Relaxed structures from a DFT study of Ti on Ga's site in GaSb (F-43m)

They can include metastable forms and reference structures, such as a clean host or a free molecule. Learned potentials proposed many of the starting structures, and made any amorphous part.

A periodic cell (Ga107Sb108Ti, charge -1, net moment 2 μB), relaxed in HSE06:
216
Lattice="0.0002 0 -18.3959 18.3976 0 -0.0002 0 -18.3979 0" pbc="T T T"
Ga 15.349 -15.315 -18.367
Ga 9.183 -3.084 -18.367
Ti 12.269 -0.004 -18.392
Sb 1.531 -16.865 -16.864
Sb 7.677 -16.865 -16.864
Sb 4.6 -13.798 -16.862
Sb 10.732 -13.809 -16.864
Sb 16.887 -13.774 -16.863
Sb 1.54 -10.724 -16.86
Sb 7.666 -10.732 -16.862
Sb 13.797 -10.733 -16.865
Sb 4.592 -7.672 -16.86
Sb 10.732 -7.663 -16.864
Sb 16.864 -7.664 -16.863
Sb 1.532 -4.598 -16.862
Sb 7.642 -4.622 -16.863
Sb 13.796 -4.587 -16.866
Sb 4.6 -1.532 -16.864
Sb 16.852 -1.531 -16.865
Sb 13.849 -16.812 -16.812
Sb 10.679 -1.584 -16.812
Ga 15.349 -18.368 -15.313
Ga 0.001 -15.33 -15.328
Ga 6.14 -15.339 -15.336
Ga 12.294 -15.315 -15.313
Ga 3.069 -12.266 -15.329
Ga 9.206 -12.273 -15.336
Ga 15.334 -12.263 -15.328
Ga -0.001 -9.197 -15.329
Ga 6.134 -9.201 -15.329
Ga 12.265 -9.199 -15.33
Ga 3.064 -6.131 -15.329
Ga 9.197 -6.133 -15.328
Ga 15.324 -6.125 -15.337
Ga 6.131 -3.068 -15.328
Ga 12.235 -3.083 -15.313
Ga 18.39 -3.059 -15.338
Ga 3.067 0 -15.33
Ga 9.182 -0.029 -15.312
Sb 4.6 -16.863 -13.797
Sb 10.733 -16.865 -13.808
Sb 16.888 -16.864 -13.773
Sb 1.535 -13.796 -13.796
Sb 7.668 -13.8 -13.8
Sb 13.798 -13.774 -13.774
Sb 4.6 -10.733 -13.796
Sb 10.731 -10.732 -13.797
Sb 16.866 -10.729 -13.796
Sb 1.531 -7.664 -13.796
Sb 7.664 -7.667 -13.796
Sb 13.799 -7.664 -13.798
Sb 4.596 -4.601 -13.796
Sb 10.732 -4.623 -13.774
Sb 16.861 -4.596 -13.801
Sb 1.532 -1.533 -13.798
Sb 7.641 -1.533 -13.774
Sb 13.796 -1.531 -13.81
Ga 3.068 -15.331 -12.264
Ga 9.206 -15.339 -12.271
Ga 15.333 -15.33 -12.263
Ga 0 -12.265 -12.263
Ga 6.136 -12.268 -12.266
Ga 3.066 -9.199 -12.264
Ga 9.198 -9.201 -12.264
Ga 15.332 -9.197 -12.265
Ga 6.133 -6.133 -12.263
Ga 18.394 -6.129 -12.267
Ga 3.064 -3.067 -12.265
Ga 9.197 -3.068 -12.263
Ga 15.324 -3.059 -12.272
Ga 12.265 0 -12.273
Ga 12.266 -12.252 -12.249
Ga 12.265 -6.147 -12.249
Ga 0.015 0.001 -12.249
Ga 6.119 -0.001 -12.249
Sb 1.541 -16.862 -10.724
Sb 7.666 -16.863 -10.731
Sb 13.797 -16.865 -10.733
Sb 4.6 -13.797 -10.732
Sb 10.731 -13.798 -10.731
Sb 16.866 -13.796 -10.729
Sb 1.533 -10.731 -10.731
Sb 7.665 -10.733 -10.732
Sb 13.801 -10.724 -10.725
Sb 4.599 -7.666 -10.731
Sb 10.729 -7.673 -10.724
Sb 16.865 -7.664 -10.733
Sb 1.531 -4.6 -10.733
Sb 7.664 -4.601 -10.729
Sb 13.799 -4.598 -10.732
Sb 4.592 -1.536 -10.724
Sb 10.732 -1.532 -10.733
Sb 16.863 -1.533 -10.732
Ga 0 -15.331 -9.196
Ga 6.134 -15.331 -9.199
Ga 12.265 -15.333 -9.197
Ga 3.067 -12.266 -9.197
Ga 9.199 -12.267 -9.199
Ga 15.332 -12.266 -9.196
Ga 0 -9.199 -9.198
Ga 6.133 -9.199 -9.197
Ga 12.265 -9.2 -9.197
Ga 3.066 -6.132 -9.198
Ga 9.198 -6.132 -9.196
Ga 15.332 -6.132 -9.2
Ga -0.001 -3.067 -9.2
Ga 6.134 -3.067 -9.196
Ga 12.265 -3.066 -9.198
Ga 3.067 0 -9.197
Ga 9.2 0 -9.197
Ga 15.331 0 -9.198
Sb 4.593 -16.862 -7.672
Sb 10.733 -16.866 -7.663
Sb 16.864 -16.863 -7.665
Sb 1.532 -13.797 -7.664
Sb 7.664 -13.797 -7.667
Sb 13.799 -13.798 -7.665
Sb 4.599 -10.732 -7.665
Sb 10.729 -10.725 -7.672
Sb 16.865 -10.733 -7.665
Sb 1.533 -7.666 -7.666
Sb 7.665 -7.665 -7.664
Sb 13.801 -7.672 -7.673
Sb 4.6 -4.6 -7.664
Sb 10.731 -4.599 -7.665
Sb 16.866 -4.601 -7.668
Sb 1.54 -1.536 -7.672
Sb 7.666 -1.534 -7.665
Sb 13.797 -1.532 -7.664
Ga 3.065 -15.331 -6.131
Ga 9.198 -15.331 -6.132
Ga 15.325 -15.339 -6.125
Ga 6.133 -12.266 -6.131
Ga 12.265 -12.252 -6.145
Ga 18.395 -12.268 -6.129
Ga 3.067 -9.199 -6.131
Ga 9.199 -9.198 -6.131
Ga 15.332 -9.201 -6.131
Ga 0 -6.133 -6.132
Ga 6.136 -6.13 -6.129
Ga 12.266 -6.147 -6.145
Ga 3.069 -3.067 -6.131
Ga 9.206 -3.06 -6.125
Ga 15.334 -3.068 -6.134
Ga 0.015 0 -6.145
Ga 6.12 0 -6.145
Ga 12.266 -0.001 -6.121
Sb 1.533 -16.863 -4.599
Sb 7.643 -16.865 -4.621
Sb 13.797 -16.865 -4.588
Sb 4.598 -13.797 -4.6
Sb 10.732 -13.776 -4.621
Sb 16.862 -13.8 -4.597
Sb 1.532 -10.733 -4.6
Sb 7.664 -10.73 -4.6
Sb 13.799 -10.732 -4.599
Sb 4.6 -7.665 -4.6
Sb 10.731 -7.665 -4.599
Sb 16.866 -7.668 -4.601
Sb 1.535 -4.601 -4.601
Sb 7.668 -4.597 -4.597
Sb 13.798 -4.622 -4.623
Sb 4.6 -1.534 -4.599
Sb 10.732 -1.532 -4.588
Sb 16.887 -1.533 -4.623
Ga 9.183 -18.369 -3.081
Ga 6.132 -15.331 -3.067
Ga 12.236 -15.316 -3.082
Ga 18.391 -15.339 -3.059
Ga 3.065 -12.267 -3.066
Ga 9.198 -12.265 -3.067
Ga 15.325 -12.273 -3.059
Ga 0 -9.201 -3.066
Ga 6.134 -9.198 -3.066
Ga 12.265 -9.2 -3.065
Ga 3.068 -6.132 -3.066
Ga 9.206 -6.126 -3.059
Ga 15.333 -6.134 -3.068
Ga 0.001 -3.068 -3.068
Ga 6.14 -3.06 -3.059
Ga 12.294 -3.084 -3.083
Ga 3.067 0 -3.065
Ga 15.349 -0.029 -3.082
Sb 10.683 -16.816 -1.582
Sb 13.849 -1.584 -1.586
Sb 4.602 -16.866 -1.532
Sb 16.853 -16.865 -1.532
Sb 1.533 -13.798 -1.534
Sb 7.643 -13.776 -1.533
Sb 13.797 -13.809 -1.533
Sb 4.593 -10.725 -1.536
Sb 10.733 -10.734 -1.532
Sb 16.864 -10.732 -1.534
Sb 1.54 -7.673 -1.536
Sb 7.665 -7.665 -1.534
Sb 13.797 -7.663 -1.533
Sb 4.599 -4.599 -1.534
Sb 10.733 -4.588 -1.532
Sb 16.888 -4.623 -1.533
Sb 1.531 -1.532 -1.533
Sb 7.677 -1.532 -1.533
Ga 3.067 -15.333 0
Ga 9.183 -15.316 -0.029
Ga 0.015 -12.252 0.001
Ga 6.12 -12.252 0
Ga 12.266 -12.276 0.001
Ga 3.067 -9.2 0
Ga 9.2 -9.2 0
Ga 15.331 -9.199 0
Ga 0.015 -6.147 0
Ga 6.119 -6.147 0.001
Ga 12.265 -6.124 0
Ga 3.066 -3.066 0
Ga 15.349 -3.083 -0.03
Ga 6.143 -0.001 0.001
Ga 18.389 0 0

A periodic cell (Ga107Sb108Ti, net moment 1 μB), relaxed in HSE06:
216
Lattice="0.0002 0 -18.3959 18.3976 0 -0.0002 0 -18.3979 0" pbc="T T T"
Ti 12.277 -0.011 -18.386
Sb 1.533 -16.865 -16.864
Sb 7.669 -16.867 -16.863
Sb 4.599 -13.798 -16.863
Sb 10.734 -13.802 -16.863
Sb 16.87 -13.792 -16.862
Sb 1.534 -10.73 -16.862
Sb 7.665 -10.732 -16.864
Sb 13.798 -10.731 -16.864
Sb 4.597 -7.667 -16.862
Sb 10.732 -7.665 -16.864
Sb 16.864 -7.665 -16.863
Sb 1.533 -4.599 -16.863
Sb 7.659 -4.605 -16.862
Sb 13.794 -4.595 -16.863
Sb 4.599 -1.532 -16.864
Sb 16.86 -1.529 -16.862
Sb 13.834 -16.829 -16.801
Sb 10.695 -1.567 -16.802
Ga 15.355 -18.392 -15.297
Ga 0.002 -15.333 -15.329
Ga 6.135 -15.332 -15.332
Ga 12.267 -15.31 -15.3
Ga 3.068 -12.265 -15.33
Ga 9.2 -12.268 -15.332
Ga 15.33 -12.264 -15.329
Ga 0 -9.198 -15.33
Ga 6.133 -9.2 -15.33
Ga 12.266 -9.199 -15.329
Ga 3.066 -6.133 -15.33
Ga 9.201 -6.133 -15.329
Ga 15.331 -6.13 -15.332
Ga 6.131 -3.065 -15.329
Ga 12.26 -3.088 -15.299
Ga 18.395 -3.065 -15.333
Ga 3.067 0 -15.329
Ga 9.176 -0.002 -15.299
Sb 4.599 -16.864 -13.798
Sb 10.729 -16.862 -13.788
Sb 16.884 -16.862 -13.775
Sb 1.533 -13.797 -13.798
Sb 7.665 -13.798 -13.798
Sb 13.8 -13.781 -13.777
Sb 4.599 -10.731 -13.798
Sb 10.731 -10.732 -13.798
Sb 16.866 -10.731 -13.799
Sb 1.533 -7.665 -13.798
Sb 7.664 -7.666 -13.798
Sb 13.799 -7.665 -13.798
Sb 4.599 -4.6 -13.798
Sb 10.73 -4.617 -13.775
Sb 16.864 -4.599 -13.798
Sb 1.533 -1.534 -13.798
Sb 7.648 -1.535 -13.777
Sb 13.8 -1.535 -13.79
Ga 6.122 -18.395 -12.252
Ga 3.068 -15.33 -12.266
Ga 9.196 -15.329 -12.259
Ga 15.334 -15.33 -12.258
Ga 0.001 -12.264 -12.264
Ga 6.133 -12.265 -12.265
Ga 12.263 -12.255 -12.252
Ga 3.067 -9.199 -12.264
Ga 9.198 -9.2 -12.266
Ga 15.333 -9.198 -12.266
Ga 0.001 -6.133 -12.265
Ga 6.132 -6.134 -12.265
Ga 12.268 -6.145 -12.251
Ga 3.066 -3.068 -12.266
Ga 9.198 -3.068 -12.258
Ga 15.334 -3.069 -12.26
Ga 0.013 -0.003 -12.251
Ga 12.266 -0.001 -12.26
Sb 1.54 -16.862 -10.727
Sb 7.662 -16.863 -10.728
Sb 13.798 -16.864 -10.729
Sb 4.598 -13.797 -10.733
Sb 10.73 -13.795 -10.728
Sb 16.867 -13.795 -10.73
Sb 1.533 -10.731 -10.731
Sb 7.664 -10.731 -10.733
Sb 13.801 -10.726 -10.728
Sb 4.599 -7.666 -10.731
Sb 10.73 -7.672 -10.727
Sb 16.866 -7.666 -10.733
Sb 1.533 -4.6 -10.733
Sb 7.662 -4.602 -10.73
Sb 13.8 -4.602 -10.729
Sb 4.593 -1.536 -10.728
Sb 10.731 -1.533 -10.729
Sb 16.867 -1.534 -10.729
Ga 0.003 -15.33 -9.198
Ga 6.13 -15.33 -9.197
Ga 12.265 -15.33 -9.198
Ga 3.067 -12.265 -9.198
Ga 9.197 -12.262 -9.197
Ga 15.334 -12.263 -9.198
Ga 0.001 -9.199 -9.198
Ga 6.132 -9.199 -9.198
Ga 12.265 -9.2 -9.197
Ga 3.066 -6.133 -9.198
Ga 9.197 -6.136 -9.198
Ga 15.334 -6.135 -9.198
Ga 0.003 -3.069 -9.198
Ga 6.13 -3.069 -9.198
Ga 12.265 -3.069 -9.198
Ga 3.068 0 -9.197
Ga 9.197 0 -9.198
Ga 15.334 0 -9.198
Sb 4.594 -16.862 -7.668
Sb 10.731 -16.864 -7.668
Sb 16.867 -16.863 -7.669
Sb 1.534 -13.797 -7.664
Sb 7.662 -13.795 -7.667
Sb 13.799 -13.794 -7.669
Sb 4.599 -10.731 -7.665
Sb 10.73 -10.727 -7.668
Sb 16.866 -10.731 -7.664
Sb 1.533 -7.666 -7.665
Sb 7.664 -7.666 -7.664
Sb 13.801 -7.671 -7.669
Sb 4.598 -4.6 -7.664
Sb 10.73 -4.602 -7.669
Sb 16.867 -4.602 -7.668
Sb 1.539 -1.535 -7.669
Sb 7.662 -1.534 -7.668
Sb 13.798 -1.533 -7.669
Ga 0.012 -18.395 -6.143
Ga 3.066 -15.33 -6.13
Ga 9.197 -15.33 -6.138
Ga 15.334 -15.329 -6.137
Ga 0.001 -12.265 -6.131
Ga 6.132 -12.264 -6.131
Ga 12.267 -12.256 -6.142
Ga 3.067 -9.199 -6.132
Ga 9.198 -9.198 -6.13
Ga 15.333 -9.2 -6.13
Ga 0.001 -6.134 -6.131
Ga 6.132 -6.133 -6.131
Ga 12.262 -6.144 -6.143
Ga 3.067 -3.068 -6.13
Ga 9.196 -3.069 -6.137
Ga 15.333 -3.068 -6.14
Ga 6.123 -0.002 -6.142
Ga 12.266 0 -6.135
Sb 1.533 -16.863 -4.599
Sb 7.65 -16.862 -4.619
Sb 13.8 -16.86 -4.608
Sb 4.599 -13.797 -4.599
Sb 10.729 -13.783 -4.618
Sb 16.864 -13.798 -4.6
Sb 1.533 -10.731 -4.599
Sb 7.664 -10.731 -4.599
Sb 13.798 -10.732 -4.599
Sb 4.599 -7.666 -4.599
Sb 10.731 -7.665 -4.599
Sb 16.865 -7.665 -4.599
Sb 1.533 -4.6 -4.598
Sb 7.665 -4.599 -4.6
Sb 13.8 -4.616 -4.621
Sb 4.599 -1.533 -4.599
Sb 10.727 -1.534 -4.608
Sb 16.881 -1.535 -4.622
Ga 9.18 -18.391 -3.094
Ga -0.001 -15.332 -3.064
Ga 6.132 -15.333 -3.067
Ga 12.259 -15.313 -3.093
Ga 3.066 -12.265 -3.066
Ga 9.2 -12.265 -3.067
Ga 15.331 -12.267 -3.064
Ga 0.001 -9.2 -3.066
Ga 6.132 -9.199 -3.066
Ga 12.265 -9.199 -3.066
Ga 3.067 -6.133 -3.066
Ga 9.199 -6.131 -3.064
Ga 15.33 -6.133 -3.067
Ga 0.001 -3.065 -3.067
Ga 6.134 -3.066 -3.064
Ga 12.266 -3.088 -3.099
Ga 3.067 0 -3.066
Ga 15.355 -0.001 -3.099
Sb 10.709 -16.843 -1.585
Sb 13.831 -1.565 -1.601
Sb 4.6 -16.865 -1.533
Sb 16.862 -16.868 -1.535
Sb 1.533 -13.798 -1.534
Sb 7.661 -13.794 -1.535
Sb 13.793 -13.801 -1.536
Sb 4.598 -10.731 -1.533
Sb 10.732 -10.732 -1.533
Sb 16.864 -10.732 -1.534
Sb 1.535 -7.668 -1.533
Sb 7.665 -7.665 -1.534
Sb 13.797 -7.665 -1.533
Sb 4.599 -4.599 -1.534
Sb 10.735 -4.597 -1.535
Sb 16.871 -4.605 -1.535
Sb 1.533 -1.532 -1.533
Sb 7.668 -1.528 -1.536
Ga 3.067 -15.332 0
Ga 9.194 -15.327 -0.005
Ga 15.34 -15.323 0
Ga 0.004 -12.262 -0.001
Ga 6.13 -12.263 0
Ga 12.265 -12.267 0
Ga 3.067 -9.2 0
Ga 9.199 -9.199 0
Ga 15.332 -9.199 0
Ga 0.004 -6.137 0.001
Ga 6.129 -6.137 -0.001
Ga 12.266 -6.132 0.001
Ga 3.066 -3.067 0
Ga 9.19 -3.075 0
Ga 15.339 -3.074 -0.005
Ga -0.001 -0.001 0.001
Ga 6.134 0 0
